Simulation summary

| crystal | space group | case | theory | remark | result |
|---|---|---|---|---|---|
| zinc-blende GaP | F-43m | Cd on Ga's site next to Mg on Ga's site, charge -1, spin 1/2, about Cs symmetry, nucleus: Ga with 4 P at 2.30 to 2.37 Å, 2.3 Å from the atom with the most spin, mean of 2 alike | hybrid DFT (HSE06) | - | Voronoi spin population of the atom -0.002 electrons; s-projected spin magnetization within the atom's PAW sphere -0.003 electrons; PAW-sphere p spin population of the atom -0.008 electrons; d-projected spin magnetization within the atom's PAW sphere 0.008 electrons |
| amorphous indium gallium zinc oxide with an atomic ratio of In:Ga:Zn = 3:1:1 | - | O atom (bonded to 3 In and 1 Ga; 2.85 Å from the defect) at an O vacancy (charge 0; the missing O was bonded to 4 In; nearest metals In at 1.8 Å, In at 2.1 Å, In at 2.4 Å, In at 2.6 Å and In at 3.8 Å) | LAK on r2SCAN geometries | such values missed their lab check; a learned potential made the glass | nuclear quadrupole coupling constant C_Q of ¹⁷O -2.80 MHz |